First-principles data

crystal	case	functional	remark	binding energy (positive if bound) relative to interstitial F 8.7 Å into the Si (Fermi level at the VBM of Si) [eV]	binding energy (positive if bound) relative to interstitial F 8.7 Å into the Si (Fermi level at mid-gap of Si) [eV]	binding energy (positive if bound) relative to interstitial F 8.7 Å into the Si (Fermi level at the CBM of Si) [eV]
nitrided SiO$_{2}$/Si(001) system	Si dangling bond (backed by three Si, a model of the Pb1 centre) with added F near the interface, 0.6 Å into the Si from interface 2	r2SCAN	one site in one model; the site was built around H, so may be tight; a lower structure may be missing; not checked against measurements	2.73	3.11	2.99